Computed values

ScYO$_{4}$ in Cm, under biaxial strain of -1% in the (001) plane by DFT (PBEsol) (remark: doubtful) => m$_{h}$* (harmonic average over directions) 1.931 m_0